When trigonal FeMnGe (space group P-3m1, #164) is calculated with r²SCAN, the formation energy is -0.06 eV/atom. When tetragonal Si2O3NH (space group I-42d, #122) is calculated with r2SCAN+rVV10, the formation energy is -2.21 eV/atom. When orthorhombic NiBaH4 (space group Cmcm, #63) is calculated with r²SCAN, the formation energy is -0.39 eV/atom. When orthorhombic RhCrNiO4 (space group Imma, #74) is calculated with r2SCAN+U, the formation energy is -1.53 eV/atom.